First-principles data

A (010) slab of LiBC5 (~12 Å slab cut parallel to the {10-10} planes of the hexagonal parent structure) was studied in PBE, where its a-axis length equals 3.848 Å, its lattice parameter b equals 4.425 Å, its mean nearest-neighbour distance equals 1.528 Å and its thickness d from the bottommost to the topmost atom equals 10.26 Å. Within PBEsol, Li2NbO2 (P-3m1) is found to have an a-axis length of 2.945 Å, a c lattice constant of 5.882 Å, a ρ of 5.217 g/cc, a mean nearest-neighbour distance of 1.908 Å and a mean Nb–neighbor distance (6 nearest neighbors) of 2.290 Å. Within PBEsol, N_O (site 3 of 3) in orthorhombic Ta2O5 (Pmmn) (10% N doping) is found to have an a-axis length of 3.836 Å, a lattice parameter b of 13.16 Å, a c lattice constant of 3.875 Å, a mean distance between the dopant and its 2 nearest neighbours of 1.938 Å and a change in average atomic volume of 1.047 %. rhombohedral ZnTlAlO4 (R3m) was studied in PBE, where its a-axis length equals 3.359 Å, its ρ equals 7.010 g/cc, its mean nearest-neighbour distance equals 1.980 Å and its mean Al–neighbor distance (5 nearest neighbors) equals 1.918 Å. In substituting for Cd in CdZnAl4O8 (F-43m) (1 in 4) was studied in PBE, where its a-axis length equals 8.353 Å, its mean distance between the dopant and its 4 nearest neighbours equals 2.057 Å and its change in average atomic volume equals 0.570 %. Within PBE, rock-salt ScN (Fm-3m) is found to have an a-axis length of 4.506 Å, a ρ of 4.280 g/cc, a mean nearest-neighbour distance of 2.253 Å and a smallest interatomic separation of 2.253 Å. As measured, it has a = 4.51 Å (rock-salt) and a density of 4.21 g/cm³ (cubic, theoretical (fully dense) density). Br_S in monoclinic Mg3S2Se (C2/m) (+2% biaxial strain in the (11-20) plane (cubic {110}), 1 in 8 substituted) was studied in LDA, where its a-axis length equals 6.523 Å, its lattice parameter b equals 3.706 Å, its c lattice constant equals 9.226 Å, its mean distance between the dopant and its 6 nearest neighbours equals 2.793 Å and its change in average atomic volume equals 1.459 %. Zn_Ga (site 2 of 4) in rhombohedral ordered In0.2Ga0.8N (R3m) (sublattice concentration 1/12) was studied in PBE, where its a-axis length equals 3.286 Å, its c lattice constant equals 40.52 Å, its mean distance between the dopant and its 4 nearest neighbours equals 2.057 Å and its change in average atomic volume equals 0.231 %.